DFT results

Calculations on rhombohedral Ca2 Lu1 O6 Sb1 in R-3 with DFT-r2SCAN yield an enthalpy of formation of -2.9 eV per atom.

Calculations on rhombohedral Rb4 Se8 Sm1 Tm3 in R-3m with r2SCAN+rVV10 yield an enthalpy of formation of -2.0 eV per atom.

Calculations on orthorhombic Mg2 Rh1 Te1 in Cmcm with DFT-r2SCAN yield an enthalpy of formation of -0.6 eV per atom.

With DFT-r2SCAN, we obtain for Mg15Fe in P-6m2 an enthalpy of formation of 0.1 eV per atom.

Calculations on Sc12Os3Br16 in P-1 with r2SCAN+rVV10 yield an enthalpy of formation of -1.5 eV per atom.

Calculations on double perovskite Sr2CrOsO6 in R-3 with r2SCAN+U yield an enthalpy of formation of -2.5 eV per atom.

Calculations on orthorhombic Al1 Sr4 Zn3 in Pmm2 with DFT-r2SCAN yield an enthalpy of formation of -0.2 eV per atom.

Calculations on tetragonal Ir2 Ru1 Zn1 in P4/mmm with DFT-r2SCAN yield an enthalpy of formation of -0.1 eV per atom.

Calculations on TiMnCoGa in F-43m with DFT-r2SCAN yield an enthalpy of formation of -0.3 eV per atom.

Calculations on monoclinic Bi1 Cs2 Pr1 S4 in P2/m with r2SCAN+rVV10 yield an enthalpy of formation of -1.5 eV per atom.

With DFT-r2SCAN, we obtain for orthorhombic ordered LaGa2.5Al0.5 in Amm2 an enthalpy of formation of -0.6 eV per atom.

With DFT-r2SCAN, we obtain for Gd2MgIrO6 in P21/c an enthalpy of formation of -2.7 eV per atom.